formula & symmetry & theory & result \\
\hline
Fe$_{2}$CoPt$_{3}$Ni$_{2}$ & #47 & EAM (force field) & shear modulus (Hill average) 46.16 GPa; Young's modulus (Hill average) 128.3 GPa; Poisson's ratio (Hill average) 0.390; longitudinal speed of sound in a polycrystal 4.146 km/s; transverse speed of sound in a polycrystal 1.764 km/s; elastic Debye temperature 257.7 K \\
ZnCd3Se4 & P-43m & PBE & volume 27.9 Å³/atom \\